DFT results

Compound  Space group  Functional  K0 [GPa]
Cu2 Ni1 Zn3  P-3m1  PET-OMat-S (machine-learned potential)  123
As1 O6 Sb1 Sr1  P312  MACE-MPA-0 (machine-learned potential)  102
Cu1 Ga1 Zr4  P4/mcc  MACE-MPA-0 (machine-learned potential)  94
AgAuCuSn  P21/m  DFT (PBEsol)  108
Co3 Cu1 Mg1 Y1  R3m  SevenNet-l3i5 (machine-learned potential)  110
As4 Ir4 Se3 Te1  R3  MACE-MPA-0 (machine-learned potential)  158
RuFeRhGa  F-43m  DFT (PBEsol)  234
Co1 Mo5 Ta6  Immm  EAM (force field)  200